Simulation summary

We ran DD-PBE0 on Cl interstitial in 3:1:1 (In:Ga:Zn) amorphous In-Ga-Zn oxide (at a site where it relaxes in charge state -1 to a chloride ion with one Cl–Ga bond of 2.47 Å and two Cl–In bonds of 2.68 and 2.92 Å, Fermi level at the CBM, relative to ½Cl2) (remark: a learned potential made the glass; not checked against measurements; one site in one model) and found that its energy of formation for charge state -1 is -0.22 eV.

We ran r²SCAN on hydrogen interstitial near the heterointerface of an amorphous ZrO2 film on amorphous Al2O3 (0.3 Å from interface 2 in a-Al2O3, bonded to 1 O for q = +1 and to 2 Zr for q = -1, EF at the VBM of a-ZrO2, relative to H2 molecules) (remark: one site in one model; not checked against measurements) and found that its formation energy for a defect charge of +1 is -2.11 eV and its formation energy for a defect charge of -1 is 3.42 eV.

When Mo(CH3NCH2)(N(CH3)2) adsorbed on Si-terminated Mo3Si(110) precovered with 14.8 Si per nm² (slab area 1.35 × 10⁻¹⁴ cm² per cell) is calculated with RPBE//rev-vdW-DF2 (remark: the same calculation in rev-vdW-DF2 missed its lab check on clean surfaces; the surface itself rearranges; the layer has a lower arrangement that the search missed), the energy of formation from Mo(s), CH4(g), NH3(g) and H2(g) is 5.13 eV and the ΔE_ads relative to the clean surface (positive = weaker adsorption) is 0.33 eV.

We ran HSE on a single O vacancy near where noncrystalline Al2O3 meets the (11-20) face of ZnO (0.5 Å into the amorphous Al2O3 from interface 1, at a site bonded to 2 Al + 1 Zn, Fermi level at the VBM of ZnO, against O2 molecules) (remark: one site in one model; not checked against measurements) and found that its formation energy for a defect charge of 0 is 5.71 eV.

When CH2CH2I adsorbed on Rh(111) precovered with 1.9 (Cp) per nm² (1.57 nm² cell) is calculated with RPBE//rev-vdW-DF2 (remark: the same calculation in rev-vdW-DF2 missed its lab check on clean surfaces; an adsorbed state may be short-lived), the energy of formation from CH4(g), HI(g) and H2(g) is 2.28 eV.

When an interstitial O2 molecule in amorphous In-Ga-Zn oxide (In:Ga:Zn = 5:1:3) (at a site beside a void where it rests at charge 0 as a triplet O2 molecule, with O bonded to Zn at 2.18 Å, Zn at 2.28 Å, and O bonded to In at 2.60 Å, Fermi level at the conduction band minimum, against O2 gas) is calculated with r²SCAN (remark: a learned potential made the glass; not checked against measurements, and a related check on crystals missed; without dispersion; one site in one model), the energy of formation for charge state -1 is 0.18 eV and the energy of formation for charge state -2 is 0.11 eV.

When CH3O adsorbed on the Ir(211) surface with 1.6 preadsorbed EtCp ligands per nm² (slab area 1.82 × 10⁻¹⁴ cm² per cell) is calculated with r2SCAN+rVV10//rev-vdW-DF2 (remark: the same calculation in rev-vdW-DF2 missed its lab check on clean surfaces), the energy of formation from CH4(g), H2O(g) and H2(g) is 0.31 eV.

We ran HSE06 (relaxed in HSE06) on chlorine substituting for oxygen in amorphous indium gallium zinc oxide (In:Ga:Zn = 1:1:2) (O site, pre-substitution d(O–In) = 2.04 Å, d(O–Zn) = 2.07 and 2.10 Å, d(O–In) = 2.17 Å, EF at Ec, μ taken as ½E(Cl2) and ½E(O2)) (remark: a learned potential made the glass; not checked against measurements; one site in one model; includes a lasting rearrangement of the glass) and found that its energy of formation for charge state +1 is 0.51 eV.

When Cu(dmap) adsorbed on Al-terminated θ-CuAl2(001) precovered with 10.9 O per nm² (1.83 nm² cell, dmap: 1-dimethylamino-2-propoxide) is calculated with rev-vdW-DF2 (remark: this method missed its lab check on clean surfaces; the surface itself rearranges; the layer rearranges into a lower form than its reference), the formation energy (reference states: Cu(s), CH4(g), H2O(g), NH3(g), H2(g)) is 2.66 eV.

When V_Ge near the SiO2/Si0.75Ge0.25(110) interface with Si0.75Ge0.25 coherently strained to Si (6.8 Å within the Si0.75Ge0.25 at interface 1, 1×Ge + 3×Si bonds at the site, EF = VBM(Si0.75Ge0.25), referenced to Ge) is calculated with r²SCAN (remark: one site in one model; a nearby site is lower; a lower state of another sort isn't counted; not converged with the cell's size; not checked against measurements), the formation energy for a defect charge of +1 is 3.93 eV.

We ran r2SCAN+rVV10//rev-vdW-DF2 on atomic Ru adsorbed on Ru/Si-terminated CsCl-type RuSi(110) precovered with 14.4 Si per nm² (slab area 0.97 × 10⁻¹⁴ cm² per cell) (remark: the same calculation in rev-vdW-DF2 missed its lab check on clean surfaces) and found that its formation energy relative to the Ru bulk phase is -0.58 eV and its ΔE_ads relative to the clean surface (positive = weaker adsorption) is -2.23 eV.

When interstitial H near the interface of pseudomorphic In0.5Ga0.5P on GaAs(001) (5.3 Å into the In0.5Ga0.5P from interface 1, bonded to 1 P at charge +1, bonded to 1 Ga at charge -1, Fermi level at the VBM of GaAs, against H2 molecules) is calculated with r²SCAN (remark: one site in one model; not checked against measurements), the formation energy for a defect charge of 0 is 1.79 eV.

We ran HSE on interstitial H near the interfaces of HfO2 over SiO2 on Si(001) (1.3 Å into the amorphous SiO2 from interface 1, the upper (001) face of Si against SiO2, bonded to 1 Si at charge +1, bonded to 1 Si at charge -1, Fermi level at the VBM of Si, against H2 molecules) (remark: one site in one model; its rebonding leaves an atom further out short of a bond; not checked against measurements) and found that its formation energy for a defect charge of 0 is 1.20 eV.

When Zr(CH3NCH2)(N(CH3)2) adsorbed on Al-terminated D023-ZrAl3(110) is calculated with optB88-vdW//rev-vdW-DF2 (remark: the same calculation in rev-vdW-DF2 missed its lab check), the energy of formation from Zr(s), CH4(g), NH3(g) and H2(g) is 1.28 eV.

When the O interstitial near the amorphous SiO2/monolayer MoS2 interface (0.2 Å into the monolayer MoS2 from interface 1, bonded to 1 S at charge 0, bonded to 1 S at charge -2, Fermi level at the VBM of monolayer MoS2, against O2 molecules) is calculated with r2SCAN+rVV10 (remark: one site in one model; includes a wider rearrangement of the stack; not converged with the cell's size; not checked against measurements), the formation energy for a defect charge of -2 is 3.20 eV.

When SiH3SiHSiH3 on Si-terminated NbSi2(10-12) with a preadsorbed CH3O density of 7.8 × 10¹⁴ cm⁻² (slab area 1.53 × 10⁻¹⁴ cm² per cell) is calculated with optB88-vdW//rev-vdW-DF2 (remark: the same calculation in rev-vdW-DF2 missed its lab check on clean surfaces; the surface itself rearranges; the layer rearranges into a higher form than its reference, and a lower one may exist), the reaction energy of formation from gaseous SiH4 and gaseous H2 is 0.89 eV.

We ran r²SCAN on near-interfacial N_i defect in a SiO2/Si3N4 stack (1.1 Å into the amorphous SiO2 from interface 2, bonded to 1 N + 1 Si at charge +1, bonded to 3 Si at charge -3, Fermi level at the VBM of amorphous Si3N4, against N2 molecules) (remark: one site in one model; includes a wider rearrangement of the stack; the defect moves or rebonds away from this site; not converged with the cell's size; not checked against measurements) and found that its formation energy for a defect charge of -2 is 5.69 eV.

When oxygen occupying an arsenic lattice site near the interface of Al2O3 on As-terminated In0.5Ga0.5As(001) (4.4 Å into the In0.5Ga0.5As from interface 1, the upper As-terminated (001) face of In0.5Ga0.5As against Al2O3, at a site bonded to 2 Ga + 2 In, Fermi level at the VBM of In0.5Ga0.5As, against O2 molecules and grey As) is calculated with r²SCAN (remark: one site in one model; not checked against measurements), the formation energy for a defect charge of +1 is -0.67 eV and the formation energy for a defect charge of 0 is -0.25 eV.

We ran HSE06 (relaxed in HSE06) on interstitial O in amorphous InGaZnO4 (cooling rate of 270 × 10¹² K/s) (at a site where it rests at charge 0 as a peroxide ion, with O bonded to Zn at 2.01 Å, Zn at 2.05 Å, In at 2.34 Å, and O bonded to Zn at 2.06 Å, Ga at 2.14 Å, Fermi level at the conduction band minimum, against ½O2) (remark: a learned potential made the glass; not checked against measurements, and a related check on crystals missed; one site in one model; includes a lasting rearrangement of the glass) and found that its energy of formation for charge state 0 is 0.84 eV.

We ran PBEsol on r2SCAN geometries on the neutral V_{Si} defect in orthorhombic rhodium monosilicide (RhSi) [Pnma] (remark: not checked against measurements) and found that its formation energy referenced to bulk Si is 3.29 eV.

We ran r2SCAN+rVV10//rev-vdW-DF2 on Ni(cyclo[CCHCHCHCH])(NO) adsorbate on the Al-terminated NiAl(100) slab (remark: the same calculation in rev-vdW-DF2 missed its lab check; an adsorbate's ring lies on the surface, and has nearly left its metal; some starts fell apart, so it may be short-lived) and found that its formation energy (reference states: Ni(s), CH4(g), NH3(g), H2O(g), H2(g)) is 6.51 eV.

When AlH(CH3) on Al-terminated Al3Ta(110) with a preadsorbed CH3O density of 8.6 × 10¹⁴ cm⁻² (slab area 1.4 × 10⁻¹⁴ cm² per cell) is calculated with optB88-vdW//rev-vdW-DF2 (remark: the same calculation in rev-vdW-DF2 missed its lab check on clean surfaces; the surface itself rearranges; the layer rearranges into a lower form than its reference; an adsorbed state may be short-lived; the layer has a lower arrangement that the search missed), the formation energy relative to Al(s) and CH4(g) is 0.40 eV and the ΔE_ads relative to the clean surface (positive = weaker adsorption) is 0.44 eV.

When the SiH2I/NiSi(111) adsorption system (Ni/Si-terminated, 2.6 PF3/nm² preadsorbed) (slab area 1.16 × 10⁻¹⁴ cm² per cell) is calculated with optB88-vdW//rev-vdW-DF2 (remark: the same calculation in rev-vdW-DF2 missed its lab check on clean surfaces), the energy of formation from SiH4(g), HI(g) and H2(g) is -1.75 eV and the ΔE_ads relative to the clean surface (positive = weaker adsorption) is 0.13 eV.

When V_O defect in the interface region of Al2SiO5 on GaN(0001) (3.3 Å into the amorphous Al2SiO5 from interface 2, the N face, (000-1), of GaN against Al2SiO5, at a site bonded to 1 Al + 1 Si, Fermi level at the VBM of GaN, against O2 molecules) is calculated with HSE (remark: one site in one model; a nearby site is lower; a lower state of another sort isn't counted; not checked against measurements), the formation energy for a defect charge of +1 is 3.94 eV.

We ran DD-PBE0 on Cl_O in amorphous Ga-Zn oxide (Ga:Zn = 1:1) (mean over sites, Fermi level at the conduction band minimum, against ½Cl2 and ½O2) (remark: a learned potential made the glass; not checked against measurements) and found that its energy of formation for charge state +1 is 2.88 eV.

When OH adsorbed on N(CH3)2-precovered Mo(110) with 2.7 N(CH3)2 per nm² (slab area 1.12 × 10⁻¹⁴ cm² per cell) is calculated with optB88-vdW//rev-vdW-DF2 (remark: the same calculation in rev-vdW-DF2 missed its lab check on clean surfaces), the reaction energy of formation from gaseous H2O and gaseous H2 is -1.41 eV and the ΔE_ads relative to the clean surface (positive = weaker adsorption) is 0.06 eV.

We ran HSE on a near-interface V_C at SiO2/4H-SiC(1-100) (0.2 Å into the 4H-SiC from interface 1, at a site bonded to 1 O + 3 Si, Fermi level at the VBM of 4H-SiC, against graphite) (remark: one site in one model; the defect moves or rebonds away from this site; not checked against measurements) and found that its formation energy for a defect charge of +2 is -3.24 eV.

When V_N defect in the interface region of Al2O3 on Al0.25Ga0.75N(0001) (6.1 Å into the Al0.25Ga0.75N from interface 2, the N face, (000-1), of Al0.25Ga0.75N against Al2O3, at a site bonded to 1 Al + 3 Ga, Fermi level at the VBM of Al0.25Ga0.75N, against N2 molecules) is calculated with HISS (remark: one site in one model; not checked against measurements), the formation energy for a defect charge of +3 is -0.97 eV, the formation energy for a defect charge of +2 is 0.26 eV, the formation energy for a defect charge of +1 is 1.30 eV and the formation energy for a defect charge of -1 is 9.11 eV.

We ran optB88-vdW//rev-vdW-DF2 on the SiN(CH2CH(CH3)(O))(CH3)2 surface species on nickel (111) (remark: the same calculation in rev-vdW-DF2 missed its lab check) and found that its formation energy referenced to gas-phase CH4, H2O, NH3, SiH4 and H2 is 2.54 eV.

We ran HISS on N-on-O substitutional defect near the amorphous HfO2/amorphous InGa3Zn2O8 heterointerface (1.1 Å into the amorphous HfO2 from interface 1, at a site bonded to 3 Hf, Fermi level at the VBM of amorphous InGa3Zn2O8, against N2 molecules and O2 molecules) (remark: one site in one model; includes a wider rearrangement of the stack; not converged with the cell's size; not checked against measurements) and found that its formation energy for a defect charge of +5 is -9.70 eV, its formation energy for a defect charge of +4 is -7.20 eV, its formation energy for a defect charge of +3 is -3.76 eV, its formation energy for a defect charge of +2 is -0.44 eV and its formation energy for a defect charge of +1 is 2.57 eV.

We ran HSE on V_O near the a-La2O3/a-HfO2 interface (2.3 Å from interface 1 in a-HfO2, coordinated by 3 Hf, EF at the a-La2O3 VBM, chemical potential referenced to O2 molecules) (remark: one site in one model; not checked against measurements) and found that its formation energy for a defect charge of +1 is 2.07 eV and its formation energy for a defect charge of 0 is 5.65 eV.

We ran HSE on an interstitial H atom near the interface of a SiO2 layer on Si(001) (0.6 Å from interface 1 on the amorphous SiO2 side, Fermi level at the Si VBM, H2 molecules as reference, 2 Si neighbours (q = +1), 1 Si neighbours (q = -1)) (remark: one site in one model; not checked against measurements) and found that its formation energy for a defect charge of -1 is 2.12 eV.